Calculated properties

r2SCAN meta-GGA run on 4H-SiC (space group P63mc), F on C's site next to Sc on Si's site, 4H polytype, charge 0, C1 but nearly Cs symmetry, atom: the defect's F, with 1 Si and 1 Sc as neighbours finished: Einstein wavenumber ν̃_E in the stiffest direction with the remaining atoms held fixed = 705 cm^-1, Einstein wavenumber along the intermediate principal axis (all other atoms fixed) = 283 cm^-1, single-atom vibrational frequency in the softest direction with all other atoms frozen = 188 cm^-1